Calculated properties

Formula	Symmetry	Case	Method	Remark	Result
tetragonal (P42/nmc) phase of Hf$_{0.5}$Zr$_{0.5}$O$_{2}$ doped with Mg on 3.12% of cation sites, with 1.56% of the O sites vacant for charge compensation	-	coherent with the (001) plane of the polar phase at +1% biaxial strain, in its own most stable orientation, one SQS supercell (Zr$_{16}$Hf$_{15}$MgO$_{63}$)	HSE06 on r2SCAN+rVV10 geometries	not checked against measurements; the tetragonal cell is distorted, and is tetragonal only on average	energy of the highest filled state with respect to the polar Pca2_1 film's, with the anions as the alignment reference -0.09 eV; CBM position referenced to the CBM of the polar Pca21 film, using anion alignment 0.28 eV
interstitial F in amorphous In-Ga oxide (In:Ga = 1:5)	-	charge -1, as a fluoride ion, with F bonded to Ga at 1.83 Å, In at 2.15 Å	r2SCAN meta-GGA	a learned potential made the glass	highest harmonic vibrational frequency of the defect atoms (host fixed) 506 cm^-1; Bader charge q$_{Bader}$ of that F -0.77 e
H interstitial in the interfacial region of amorphous SiO$_{2}$ on the ($\bar{2}$01) surface of β-Ga$_{2}$O$_{3}$	-	distance to interface 2 = 1.6 Å, in a-SiO$_{2}$, CN(O) = 1 at q = +1, CN(Ga) = 1 at q = -1	TASK	one site in one model; the H stays a proton, with its electrons on the stack's own atoms; its depth differs with its charge; the same calculation in HSE06 missed its lab check	Hubbard U of the defect level, U_eff, with q = 0 as the middle charge state -5.06 eV
HfSiO4	I41/amd	Ti on Hf's site next to a vacancy of Hf, charge -1, spin 1/2, about C1 symmetry, nucleus: Si with 4 O at 1.58 to 1.66 Å, 3.21 Å from the atom with the most spin	HSE06 hybrid DFT	this charge is never the stable one; the isotropic part lacks core polarization	²⁹Si A-tensor principal component of least magnitude 0.41 MHz; intermediate-magnitude principal value of the ²⁹Si hyperfine tensor 1.43 MHz; ²⁹Si principal hyperfine coupling constant of largest magnitude 1.59 MHz